Calculated properties

According to r2SCAN ΔSCF on r2SCAN+rVV10 geometries, a C atom (bonded to 3 H and C; one of 4 alike) of intact adsorbed Si(OEt)4 on clean monoclinic HfO₂(001) surface (coverage 0.95 per nm²) (remark: not checked against measurements; the surface is metastable, as it has a lower form; partly dissociated, with a bond stretched by over 18%; at best metastable, as a reacted form is lower) has a core-level C 1s binding-energy shift (relative to C bonded to 3 H and C in gaseous Si(OEt)4) of 0.00 eV, an initial-state part of the C 1s shift (relative to C bonded to 3 H and C in gaseous Si(OEt)4) of 0.89 eV and a final-state (screening) part of the C 1s shift (relative to C bonded to 3 H and C in gaseous Si(OEt)4) of -0.89 eV.

According to HSE06, Sn_Zn defect near the interface between amorphous Al₂O₃ and the amorphous InGaZn₄O₇ beneath it (3.7 Å into the amorphous InGaZn4O7 from interface 2, at a site bonded to 5 O) (remark: one site in one model) has a net spin moment (charge state +2) of 0.00 μB, a length of the Sn atom's shortest bond, to O (charge state +2) of 1.983 Å and an intrinsic atomic orbital (IAO) charge of the Sn atom (charge state +2) of 1.73 e.

According to LAK on r2SCAN geometries, a Ga atom (bonded to 4 O; 3.40 Å from the defect) (the lower in coupling of 2 such) at an O vacancy (charge +2; the missing O was bonded to 1 In, 1 Ga and 1 Zn; nearest metals Ga at 1.9 Å, Zn at 2.1 Å, In at 3.0 Å, In at 3.1 Å and In at 3.4 Å) in amorphous oxide with a metal composition of In:Ga:Zn = 1:2:1 (remark: such values missed their lab check; a learned potential made the glass; the structure isn't a minimum in HSE06; includes a lasting rearrangement of the glass) has a quadrupole coupling C_Q of ⁷¹Ga of -9.7 MHz.

At the rev-vdW-DF2 level, an ordered monolayer of the thiol C6H5F9S (R-SH → RS* + H*, R = 1H,1H,2H,2H-perfluorohexyl, H* on a surface anion) on clean rutile SnO₂(110) slab (3.11 molecules per nm², 2 per cell) (remark: this kind of calculation missed its lab check; sensitive to the slab's thickness) shows a monolayer thickness (from the uncoated surface's top atom to the molecules', not counting H) of 7.1 Å.

According to harmonic transition-state theory on optB88-vdW//rev-vdW-DF2, Ru(chd)(CO)₃* → Ru(cyclo[CH₂CHCHCHCHCH])(CO)₃* + H* on Ru(101̄5) with 5.9 CO nm⁻² preadsorbed (1.69 nm² cell, chd: 1,3-cyclohexadiene) (remark: the same calculation in rev-vdW-DF2 missed its lab check on clean surfaces' barriers; the barrier may be far too high, as the path may not begin at the reactant's lowest pose) has a log10 of the forward rate constant in s⁻¹ (200 °C) of -2.2, a log10 of the forward rate constant in s⁻¹ (300 °C) of 0.5 and a log10 of the forward rate constant in s⁻¹ (400 °C) of 2.5.

At the level of a mean-field microkinetic model on r2SCAN+rVV10//rev-vdW-DF2 (worse than guessing on published processes), thermal ALD of Rh on Rh(100) from Rh(acac)(cod), then Si2H6 (doses: 10 Pa for 2 s then 100 Pa for 10 s, with 5 s purges, acac: acetylacetonate, cod: 1,5-cyclooctadiene) (remark: this model missed its lab check; the model has no sink for the precursor's carbon, so any that stays limits growth; saturation is unsure, as dense layers rebuild the surface; no growth of Rh, with solid RhSi favoured; that may be false, as this functional puts deposition too far uphill) shows a net Rh growth per cycle (100 °C) of 0.00 atoms/nm², a net Rh growth per cycle (200 °C) of 0.00 atoms/nm², a net Rh growth per cycle (300 °C) of 0.00 atoms/nm² and a net Rh growth per cycle (400 °C) of 0.00 atoms/nm².

At the ωB97M-V/SMD//B3LYP-D4 level, the aqueous cleavage of the Si-N bond of SiF₃-N(SiH₃)₂ (a cluster model of silicon nitride) by H₂O₂ with its O-O bond intact (3 further explicit waters, etchant at 1 mol/L, associative path) (remark: this method missed its lab check) shows a Gibbs energy of the reactant complex relative to the separated reactants (25 °C) of 28.7 kJ/mol, a Gibbs energy of the first transition state relative to the separated reactants (Si-O forms, 25 °C) of 41.6 kJ/mol, a Gibbs energy of the first intermediate relative to the separated reactants (adduct, 25 °C) of 18.6 kJ/mol, a Gibbs energy of the second transition state relative to the separated reactants (H transfer, 25 °C) of 49.9 kJ/mol, a Gibbs energy of the second intermediate relative to the separated reactants (adduct, 25 °C) of 16.5 kJ/mol and a Gibbs energy of the third transition state relative to the separated reactants (H transfer, 25 °C) of 40.7 kJ/mol.

According to transition-state theory on r2SCAN+rVV10, a single Ir adatom at a B step (with a triangular microfacet) of Ag(111) (remark: this method missed its lab check on barriers; the adatom is metastable, as it's lower once it enters or rearranges the surface; functionals disagree on its spin; only a scale, as the barrier is under 3 kT) has a rate per path of hopping on the terrace (25 °C) of 5.1e+11 s⁻¹, a rate per path of hopping on the terrace (100 °C) of 6.1e+11 s⁻¹, a rate per path of hopping on the terrace (250 °C) of 7.4e+11 s⁻¹ and a rate per path of hopping on the terrace (400 °C) of 8.2e+11 s⁻¹.

At the ωB97M-V/C-PCM//B3LYP-D4 level, Si–N bond cleavage in the silicon nitride cluster model Si(NHSiH₃)₂(NH₂)-NHSiH₃ by HF with HCl in aqueous solution (3 further explicit waters, etchant at 1 mol/L, its parts already together, associative path) (remark: this method missed its lab check) shows a Gibbs energy of the reactant complex relative to the separated reactants (25 °C) of -41.7 kJ/mol, a Gibbs energy of the first transition state relative to the separated reactants (Si-F forms and H transfer, 25 °C) of -15.7 kJ/mol, a Gibbs energy of the first intermediate relative to the separated reactants (adduct, 25 °C) of -49.2 kJ/mol, a Gibbs energy of the second transition state relative to the separated reactants (H transfer, 25 °C) of -50.9 kJ/mol, a Gibbs energy of the second intermediate relative to the separated reactants (adduct, 25 °C) of -88.1 kJ/mol and a Gibbs energy of the third intermediate relative to the separated reactants (adduct, 25 °C) of -85.2 kJ/mol.

At the RPBE on r2SCAN geometries level, vacancy-assisted iron migration in hexagonal ZrB₂ (zirconium diboride) (space group P6/mmm) (on Zr's site, paired with a vacancy of Zr) (remark: not checked against measurements; activation energies built on it missed their lab check) shows a migration barrier (within the (001) plane) of 4.54 eV, a upper bound on the migration barrier (in all three dimensions) of 6.62 eV and a top of the highest hop in which the guest moves (above the lowest guest-vacancy pair) of 1.98 eV.

At the HSE06 level, V_O–N complex near the a-HfO₂/a-Al₂O₃ interface (0.1 Å into the amorphous Al2O3 from interface 1) (remark: one site in one model) shows a net spin moment (charge state +3) of 0.00 μB, a length of the N atom's shortest bond, to O (charge state +3) of 1.224 Å and an intrinsic atomic orbital (IAO) charge of the N atom (charge state +3) of -0.06 e.

At the r2SCAN+rVV10 with HSE06 band edges level, aluminum at an interstitial site in tetragonal ordered Mg₀.₅Zn₀.₅Se (space group P4̄m2) (an ordered alloy) (remark: a lower state may be missing; the host's gap may be too narrow) shows a transition level above valence band (+1/0) of 2.40 eV, a transition level below conduction band (+1/0) of 0.54 eV, a transition level above valence band (0/-1) of 2.75 eV and a transition level below conduction band (0/-1) of 0.19 eV.

According to r2SCAN, O diffusion along the coincidence interface of Rh(111) with N-terminated wurtzite AlN(000-1) (matched at 4:3 surface cells, rotated by 30°, AlN strained by -0.1% and -0.1%) (remark: this method missed its lab check; an idealized interface; metastable, as the host can rebuild around the defect) has an activation energy including any defect formation (along [-101]) of 1.73 eV, an activation energy including any defect formation (along [1-21]) of 1.73 eV, an activation energy in the easiest direction minus the bulk's of 0.21 eV and an activation energy in the easiest direction minus the bulk's, plus the segregation energy of -1.11 eV.

At the HSE06 level, Ga on Mg's site next to Sc on Mg's site in MgO (space group Fm-3m) (in its lowest form at each charge) (remark: the supercell may bias an open shell's anisotropy; not checked against measurements) shows a slope of the formation energy with tensile biaxial strain in the (001) plane (charge -1, Fermi level at the valence band top, minimum over orientations) of -287 meV/%, a slope of the formation energy with tensile biaxial strain in the (001) plane (charge -1, Fermi level at the valence band top, maximum over orientations) of -247 meV/%, a slope of the formation energy with tensile strain under uniaxial stress along [110] (charge -1, Fermi level at the valence band top, minimum over orientations) of -159 meV/% and a slope of the formation energy with tensile strain under uniaxial stress along [110] (charge -1, Fermi level at the valence band top, maximum over orientations) of -77 meV/%.

According to r2SCAN, an O vacancy with 2 N in place of 2 O beside it near the interface of monoclinic HfO2(001) on amorphous SiO2 (0.2 Å into the monoclinic HfO2 from interface 1) (remark: one site in one model; shallow levels aren't counted; involves a charge at which two N have bonded as N2 or its anion; the defect moves or rebonds away from this site; includes a wider rearrangement of the stack; its depth differs with its charge) has a stable charge with the Fermi level at the VBM of monoclinic HfO2 of 6 e and a stable charge with the Fermi level at the CBM of monoclinic HfO2 of -2 e.

According to rev-vdW-DF2, the reaction Me-amd* → CH3CNCH3* + CH3N* on Co/Si-terminated CoSi2(110) (Me-amd: N,N'-dimethylacetamidinate) (remark: not checked against measurements) has a reaction energy (each species adsorbed separately) of -0.64 eV.